Computed values

A (0001)-oriented surface of Hf$_{2}$ZrNi$_{9}$ [P6$_{3}$/mmc] (NSP calculation) was studied in DFT (r2SCAN), where its work function equals 4.89 eV.